[r2SCAN+rVV10 on rescaled r2SCAN geometries] cubic Ir [Fm-3m], I–vacancy complex (remark: not checked against measurements; the small cell strains the interstitial, raising its energy): log₁₀ cv for 50% I trapping at 100 °C (cv in vacancies per host atom) = -135.2, log₁₀ cv for 50% I trapping at 400 °C (cv in vacancies per host atom) = -75.5, log₁₀ cv for 50% I trapping at 800 °C (cv in vacancies per host atom) = -47.9
[RPBE on rescaled r2SCAN geometries] cubic ScAl3 [Pm-3m], one I atom captured by the Al monovacancy (remark: not checked against measurements; the small cell strains the interstitial, raising its energy): log₁₀ cv for 50% I trapping at 100 °C (cv in vacancies per host atom) = -49.3, log₁₀ cv for 50% I trapping at 400 °C (cv in vacancies per host atom) = -27.3, log₁₀ cv for 50% I trapping at 800 °C (cv in vacancies per host atom) = -17.1
[r²SCAN] cubic TiN [Fm-3m], one I atom captured by the N monovacancy (remark: not checked against measurements; the small cell strains the interstitial, raising its energy; the small cell strains the trapped impurity, raising its energy): log₁₀ cv for 50% I trapping at 100 °C (cv in vacancies per host atom) = -87.2, log₁₀ cv for 50% I trapping at 400 °C (cv in vacancies per host atom) = -48.0, log₁₀ cv for 50% I trapping at 800 °C (cv in vacancies per host atom) = -29.8
[PBEsol on rescaled r2SCAN geometries] cubic W [Im-3m], I–vacancy complex (remark: not checked against measurements; the small cell strains the interstitial, raising its energy): log₁₀ cv for 50% I trapping at 100 °C (cv in vacancies per host atom) = -173.4, log₁₀ cv for 50% I trapping at 400 °C (cv in vacancies per host atom) = -95.9, log₁₀ cv for 50% I trapping at 800 °C (cv in vacancies per host atom) = -60.0